Simulation summary

Within r2SCAN+D3(BJ)-ATM, the (001) surface of FrVTe2 (C2/c) (11.3 Å film) is found to have a magnetic moment of 0.50 Bohr magnetons per atom.
Within LDA, the (100) surface of RhCo2 (P4/nmm) (10.3 Å film) is found to have a magnetic moment of 1.14 Bohr magnetons per atom.
Within LDA+U, a (0001) film of Li2NiO2 (about 10 Å thick) is found to have a magnetic moment of 0.40 Bohr magnetons per atom.
Within r2SCAN, the (110) face of cubic VCr₂Mn intermetallic (F-43m, cubic) (6.0 Å film) (remark: doubtful: the run may have ended in a false, metastable or unconverged electronic or spin state) is found to have a magnetic moment of 1.48 Bohr magnetons per atom.
Within r2SCAN+rVV10, the trigonal SrCoSeO₆ (11-20) surface (P312, trigonal) (7.3 Å film) is found to have a magnetic moment of 0.26 Bohr magnetons per atom.
Within r2SCAN, cubic Li₃MnPt₄Sn₄ intermetallic (P-43m, cubic) (remark: not the ground state) is found to have a magnetic moment of 0.33 Bohr magnetons per atom.
Within r2SCAN+SOC, Ti3Pd2PtIn3 (P-62m) is found to have a magnetic moment of 0.25 Bohr magnetons per atom.
Within MS-B86bl, the (11-20) face of hexagonal MnPtGe (manganese platinum germanide) (P-6m2, hexagonal) (4.2 Å film) is found to have a magnetic moment of 1.38 Bohr magnetons per atom.
Within r2SCAN, the (10-10) face of hexagonal CePd₂In intermetallic (P6₃/mmc, hexagonal) (4.0 Å film) is found to have a magnetic moment of 0.30 Bohr magnetons per atom.
The (110) face of cubic TiVRuSn intermetallic (F-43m, cubic) (11.1 Å film) was studied in HSE06, where its magnetic moment equals 0.75 Bohr magnetons per atom.
The (110) surface of Ti3MnPd4 (P4/mmm) (10.9 Å film) was studied in r2SCAN (remark: doubtful), where its magnetic moment equals 0.12 Bohr magnetons per atom.
the rock-salt uranium monoantimonide (001) surface (9.1 Å film) was studied in r2SCAN, where its magnetic moment equals 1.47 Bohr magnetons per atom.
Li2ReBr6 (P-31m) was studied in HISS (remark: not the ground state), where its magnetic moment equals 0.33 Bohr magnetons per atom.
The (100) face of tetragonal CsCuF₃ (cesium copper fluoride) (P4/mbm, tetragonal) (6.4 Å film) was studied in HSE06, where its magnetic moment equals 0.20 Bohr magnetons per atom.
The (110) face of tetragonal MnCo₅ intermetallic (P4/mmm, tetragonal) (6.9 Å film) was studied in PBEsol, where its magnetic moment equals 1.90 Bohr magnetons per atom.
A (10-10)-cut slab of Mg₂Eu intermetallic (about 11 Å thick) was studied in PBEsol, where its magnetic moment equals 2.47 Bohr magnetons per atom.